DFT results

At the r²SCAN+rVV10 level, a surface Ru atom (bonded to 9 Ru, and to Mo of the adsorbate; level with the adsorbate-free surface's top heavy atom; one of 2 alike) beside the adsorbed product of the step MoO2Cl* → MoO2* + Cl* (earlier: MoO2Cl2 dissociates at its bond to Cl) on bare Ru(0001) slab (0.99 nm⁻² coverage) (remark: the product may have lower forms) shows a d<sub>min</sub>(Ru–Ru) of 2.60 Å, a longest Ru–Ru bond length of 2.82 Å and a ruthenium–molybdenum bond distance to the adsorbate of 2.50 Å.